Simulation summary

PBEsol+SOC predicts that a (0001) slab of Co9MoTa2 (No. 164) (6.2-Å-thick slab) has a work function of 5.0 eV.
PBEsol predicts that a (010) slab of Ni2Pd4Ge2Si (No. 38) (10.9-Å-thick slab) has a work function of 4.7 eV.
r²SCAN predicts that a (10-11) slab of Co6Nb2Ta5 (No. 166) (8.4-Å-thick slab) has a work function of 4.2 eV.
MS0 gives a (100) slab of Ga2CuAsTe2 (No. 119) (6.2-Å-thick slab) (remark: doubtful) a work function of 4.6 eV.